Computed values

Crystal; Symmetry; System; Theory; Remark; Result
cyclo[CH(SiH2)CHCHCHCH](ads) → cyclo[CH(SiH)CHCHCHCH](ads) + H(ads) on the Ni-terminated (100) surface of δ-Ni2Si, indexed with b < a < c; -; -; rev-vdW-DF2; -; "d_TS(Si-H), breaking bond 2.16 Å; ν_imag of the transition state (magnitude, slab frozen) 511 cm^-1; q_Bader(ads) at the TS -0.07 e; ΔZPE‡ (forward) -0.06 eV"
rutile-phase TiO2; -; (100) film strained 50% of the way to the lattice of WO2, space group Pnnm, the ideal rutile cell's axes; LDA; the same calculation in PBEsol on the r2SCAN+rVV10 structure missed its lab check; "high-frequency dielectric constant along a 7.08; high-frequency dielectric constant along b 7.36; high-frequency dielectric constant along c 8.87"
ordered PbZr0.5Ti0.5O3; R3m, no. 160; N incorporated on the O sublattice, on the 9b site with 1 Zr + 1 Ti + 1 Pb neighbours at a mean 2.19 Å; G0W0 from r2SCAN + r2SCAN relaxation energies; "an unsure finite-size correction; the host's gap is unsure; not converged with the cell's size; not checked against measurements"; transition level ε(5+/4+) measured from the VBM 1.10 eV
gaseous ZnCl(OSiH3)⁻; -; doublet, anion of: chloro(siloxo)zinc; ωB97X-D3(BJ); -; "Hirshfeld charge q(Zn) 0.10 e; Hirshfeld charge q(Cl) -0.49 e; Hirshfeld charge on the siloxo ligand -0.62 e; Hirshfeld spin population on the Zn atom 0.83; Hirshfeld spin population on the Cl atom 0.09; Hirshfeld spin population on the siloxo ligand 0.08"